{"compound": "Nb2VW2Mo4", "space_group": "C2/m", "method": "r²SCAN", "formation energy [eV atom⁻¹]": -0.06}
{"compound": "EuSn2Br6", "space_group": "R-3m", "method": "r²SCAN+rVV10", "calculated energy band gap [eV]": 0.00}
{"compound": "Ra4NpN5", "space_group": "I4", "method": "r²SCAN", "6d orbital population per Np atom (occupied states)": 2.2, "DOS-weighted average of E − E_VBM over occupied Np 6d states [eV]": -2.77, "5f orbital population per Np atom (occupied states)": 3.7, "DOS-weighted average of E − E_VBM over occupied Np 5f states [eV]": -1.68, "2p orbital population per N atom (occupied states)": 4.2, "DOS-weighted average of E − E_VBM over occupied N 2p states [eV]": -1.86}
{"compound": "FeNi3", "space_group": "Cmmm", "method": "r²SCAN", "Im ε_inter at ħω = 0.5 eV": 33, "Im ε_inter at ħω = 0.75 eV": 25, "Im ε_inter at ħω = 1 eV": 23, "Im ε_inter at ħω = 1.25 eV": 30, "Im ε_inter at ħω = 1.5 eV": 30, "Im ε_inter at ħω = 2 eV": 23}
{"compound": "Mg3NiPd2", "space_group": "P4/mmm", "method": "r²SCAN", "Im ε_inter at ħω = 3 eV": 10, "Im ε_inter at ħω = 5 eV": 3.7}
{"compound": "C18H14Cl2CoN4", "space_group": "Pc", "method": "r²SCAN+rVV10", "magnetic moment [μ_B/atom]": 0.08}
{"compound": "BaMg3Au", "space_group": "P21/m", "method": "r²SCAN", "bare intraband plasma frequency ħω_p [eV]": 3.79, "lowest principal unscreened plasma frequency [eV]": 3.56, "lowest-energy plasmon [eV]": 8.93, "plasmonic quality factor −ε1/ε2 at 633 nm": 0.89, "solar energy absorption of an opaque layer [%]": 29, "visible light transmission (VLT) through a 10 nm film [%]": 31}
{"compound": "Na3V5O14", "space_group": "P31m", "method": "r²SCAN", "in-plane (ab) electron effective mass [m₀]": 1.4, "c-axis electron effective mass [m₀]": 44}
{"compound": "Ba6PdPtAu2", "space_group": "R3", "method": "r²SCAN", "average Bader charge of Ba [e]": 1.06, "average Bader charge of Pd [e]": -1.61, "average Bader charge of Pt [e]": -1.80, "average Bader charge of Au [e]": -1.49}
{"compound": "La2WO6", "space_group": "P21/c", "method": "r²SCAN", "formation energy [eV atom⁻¹]": -3.21, "experiment": "La2WO6 (phase not stated): formation enthalpy = -2807 kJ/mol"}
{"compound": "PbFe(TeO3)2", "space_group": "C2/c", "method": "r²SCAN+U+rVV10", "average Bader charge of Pb [e]": 1.51, "average Bader charge of Fe [e]": 1.44, "average Bader charge of Te [e]": 2.29, "average Bader charge of O [e]": -1.26}
{"compound": "C9H13ClN2O6", "space_group": "P21", "method": "r²SCAN+rVV10", "2p orbital population per C atom (occupied states)": 2.6, "DOS-weighted average of E − E_VBM over occupied C 2p states [eV]": -4.38, "1s orbital population per H atom (occupied states)": 0.5, "DOS-weighted average of E − E_VBM over occupied H 1s states [eV]": -5.72, "2p orbital population per O atom (occupied states)": 4.6, "DOS-weighted average of E − E_VBM over occupied O 2p states [eV]": -3.28}
{"compound": "V14WFe", "space_group": "Cmmm", "method": "r²SCAN", "Vzz(W) [×10²¹ V/m²]": 11.4, "asymmetry parameter of the electric field gradient at W": 0.22, "Vzz(Fe) [×10²¹ V/m²]": 0.57, "asymmetry parameter of the electric field gradient at Fe": 0.60}
{"compound": "SnNbSe2", "space_group": "R-3m", "method": "r²SCAN", "DOS(EF) (with SOC) [per eV per atom]": 0.39}
{"compound": "Er3Fe5O12", "space_group": "Ia-3d", "method": "r²SCAN+U", "remark": "4f levels left out", "hull distance [meV atom⁻¹]": 4, "calculated density [g/cm^3]": 6.92, "net magnetic moment excluding 4f moments [μB per formula unit]": 5, "experiment": "density = 6.87 g/cm³ (garnet, X-ray density)"}
{"compound": "LTT Pr2NiO4", "method": "r²SCAN+U", "remark": "4f moments left out", "volume scaling exponent of the magnetic moment": 0.09, "bulk modulus [GPa]": 139}